{"formula": "Sr6AuAl7O16", "sg": "I-42d", "xc": "r2SCAN meta-GGA", "B_0 [GPa]": 102}
{"formula": "AlFe₃LiSi₃N₈", "sg": "P4̄", "xc": "r2SCAN meta-GGA", "B_0 [GPa]": 183}
{"formula": "CrPdLiO₄", "sg": "P2/m", "xc": "r2SCAN+U", "B_0 [GPa]": 90}
{"formula": "Ta3N4", "sg": "I4/mmm", "xc": "r2SCAN+rVV10", "B_0 [GPa]": 327}
{"formula": "MoON", "sg": "P6̄m2", "xc": "r2SCAN meta-GGA", "B_0 [GPa]": 253}
{"formula": "Mg7Ga3", "sg": "P63mc", "xc": "r2SCAN meta-GGA", "B_0 [GPa]": 47}
{"formula": "InScSe₂", "sg": "R3̄m", "xc": "r2SCAN+rVV10", "B_0 [GPa]": 48}
{"formula": "AlTb₂", "sg": "I4/mcm", "xc": "DFT (PBEsol)", "B_0 [GPa]": 55}
{"formula": "Os₄Ni₂Sc₃", "sg": "C2/m", "xc": "r2SCAN meta-GGA", "B_0 [GPa]": 216}
{"formula": "BaHfN2", "sg": "P4/nmm", "xc": "r2SCAN meta-GGA", "B_0 [GPa]": 112}
{"formula": "AlIr₄Sc₃", "sg": "P4/mmm", "xc": "DFT (PBEsol)", "B_0 [GPa]": 198}
{"formula": "eta-Hf₃N₂", "xc": "r2SCAN meta-GGA", "B_0 [GPa]": 223}
{"formula": "Mn₂Zn₂GeO₈", "sg": "C2/m", "xc": "r2SCAN meta-GGA", "B_0 [GPa]": 160}
{"formula": "Bi₅K₁₁O₁₂", "sg": "P1", "xc": "r2SCAN+rVV10", "B_0 [GPa]": 32}
{"formula": "scandium(III) bromide", "sg": "R3̄c", "xc": "r2SCAN+rVV10", "B_0 [GPa]": 30}
{"formula": "Ag₃Ge₅P₆", "sg": "I4̄3m", "xc": "r2SCAN meta-GGA", "B_0 [GPa]": 73}